Within LDA (VWN), Ge2SSe (P21/m) is found to have a harmonic mean of the directional hole effective masses of 0.464 m0.
K2SeBr6 (Fm-3m) (uniaxial [111] strain of +2%) was studied in r²SCAN (remark: doubtful), where its harmonic mean of the directional hole effective masses equals 1.094 m0.
Within PBE, Na4SbNbAs4 (I222) (remark: doubtful) is found to have a harmonic mean of the directional hole effective masses of 0.822 m0.
BaSrTi2O6 (I4mm) was studied in LDA+U (remark: doubtful), where its harmonic mean of the directional hole effective masses equals 1.135 m0.
Within PBE, TiO2 (Fd-3m) (remark: doubtful) is found to have a harmonic mean of the directional hole effective masses of 1.315 m0. Experiment gives TiO2 (anatase, I41/amd) a hole mass of 0.8 m_e.
Within r²SCAN, Cs5Cl4I (P4/mmm) (remark: doubtful) is found to have a harmonic mean of the directional hole effective masses of 1.221 m0.
β-quartz GeO2 (P6222) was studied in PBEsol (remark: doubtful), where its harmonic mean of the directional hole effective masses equals 3.425 m0.
Within GLLB-SC, GeSi3 (P3m1) (+1.2% equibiaxial strain in (0001)) is found to have a harmonic mean of the directional hole effective masses of 0.216 m0.
CdZnS2 (P3m1) (+4.5% biaxial strain in (11-20), no Poisson relaxation) was studied in PBEsol+D3, where its harmonic mean of the directional hole effective masses equals 0.392 m0.
Within PBE, In8P7As (Cm) (-3% equibiaxial strain in (010)) is found to have a harmonic mean of the directional hole effective masses of 0.117 m0, a total energy per atom referenced to zero strain of 18.11 meV per atom and an avg. in-plane stress (+ = tension) of -3.644 GPa.
rocksalt AgBr (Fm-3m) was studied in r2SCAN+D3(BJ), where its harmonic mean of the directional hole effective masses equals 0.558 m0. When it is measured, the hole mass is 0.79 m_e (single crystal, polaron mass; one of two values from band anisotropy, cyclotron resonance).
γ-CuI (F-43m) (-1% biaxial strain in the (111) plane) was studied in rSCAN, where its harmonic mean of the directional hole effective masses equals 0.528 m0. In experiments on unstrained CuI (F-43m), the hole mass is 1.4 m_e (from emission band temperature shift, exciton-electron collision emission).
Within PBEsol, In2GeSiO7 (Cm) (-2% equibiaxial strain in (010)) (remark: doubtful) is found to have a harmonic mean of the directional hole effective masses of 2.066 m0.
Ga3AlN4 (P3m1) (uniaxial [0001] strain of +0.8%) was studied in PBEsol, where its harmonic mean of the directional hole effective masses equals 0.515 m0, its total energy per atom referenced to zero strain equals 0.730 meV per atom and its uniaxial stress σ (positive in tension) equals 2.774 GPa.
CdSiCS (P3m1) was studied in PBEsol, where its harmonic mean of the directional hole effective masses equals 0.431 m0.
pyrite FeS2 (Pa-3) was studied in BLYP (remark: doubtful), where its harmonic mean of the directional hole effective masses equals 1.987 m0.